Computed values

crystal; system; method; remark; electronic energy of the fifth transition state (Si–N bond breaking) relative to the isolated reactants [kJ/mol]
Si–N bond-breaking reaction between HF and Si(NH₂)₂F-NHSiH₃ (silicon nitride in the cluster approximation) under aqueous conditions; 1 M etchant, 2 more waters treated explicitly, associative channel; ωB97M-V/SMD//B3LYP-D4; "this method missed its lab check; the vibrations don't confirm a saddle"; -109.0